DFT results

* isolated Cu adatom on Cu(111) with 0.25 ML of Ge substituted into the surface layer: transition-state theory on PBEsol with r²SCAN+rVV10's prefactor (remark: not checked against measurements; the added element's arrangement is assumed) hopping rate per path in the easiest direction at 25 °C 1.3e+10 s⁻¹, hopping rate per path in the easiest direction at 100 °C 3.5e+10 s⁻¹
* single Cu atom adsorbed on Ru(0001) at a biaxial strain of −1.5%: transition-state theory on PBEsol with r²SCAN+rVV10's prefactor (remark: not checked against measurements) hopping rate per path in the easiest direction at 25 °C 2.1e+10 s⁻¹, hopping rate per path in the easiest direction at 100 °C 5.2e+10 s⁻¹